Simulation summary

At the DD-PBE0 on HSE06 geometries level, a carbon interstitial defect next to substitutional gallium in diamond cubic Si in Fd-3m, cubic (charge 0, spin 1/2, about C2v symmetry, nucleus: Si with 4 Si at 2.35 to 2.36 Å, 8.95 Å from the atom with the most spin, mean of 4 alike) shows a spin density integrated over the atom's Voronoi cell of 0.003 electrons.
According to hybrid DFT (HSE06), a hafnium vacancy defect in monoclinic HfO₂ (charge +1, spin 1/2, about C1 symmetry, nucleus: Hf with 7 O at 2.01 to 2.36 Å, 2.1 Å from the atom with the most spin) (remark: a lower, rearranged state exists; the state is in doubt) has a spin density integrated over the atom's Voronoi cell of -0.014 electrons, a spin-up minus spin-down s occupation in the atom's PAW sphere of -0.001 electrons and a d contribution to the site's PAW-sphere spin magnetisation of -0.014 electrons.
According to r2SCAN on HSE06 geometries, C on O's site next to C on O's site in alpha-quartz SiO2 in P3221 (charge -1, spin 1/2, about C1 symmetry, nucleus: C with 1 C at 1.48 Å and 2 Si at 1.80 to 1.81 Å, part of the defect and with the most spin) has a spin density integrated over the atom's Voronoi cell of 0.380 electrons.
According to PBEsol on HSE06 geometries, a hydrogen interstitial defect next to phosphorus at the carbon position in 4H-SiC (4H polytype, charge +1, spin 1/2, on the hexagonal site of C, about Cs symmetry, nucleus: Si with 3 C at 1.85 to 1.86 Å and 1 P at 2.18 Å, 3.88 Å from the atom with the most spin) (remark: this charge is never the stable one) has a spin density integrated over the atom's Voronoi cell of 0.092 electrons.
At the r2SCAN on HSE06 geometries level, a nitrogen vacancy defect next to carbon at the silicon position in β-Si₃N₄ (charge -2, spin 1/2, on the N site with 3 Si at a mean 1.74 Å, about C1 symmetry, nucleus: C with 2 N at 1.45 to 1.47 Å and 1 Si at 1.97 Å, part of the defect and with the most spin) shows a spin density integrated over the atom's Voronoi cell of 0.698 electrons.
According to r2SCAN on HSE06 geometries, a nitrogen vacancy defect in sinoite (Si₂N₂O) (charge +2, spin 1/2, about C1 symmetry, nucleus: Si with 1 O at 1.59 Å and 2 N at 1.68 to 1.69 Å, 3.09 Å from the atom with the most spin) (remark: this charge is never the stable one) has a spin density integrated over the atom's Voronoi cell of 0.269 electrons.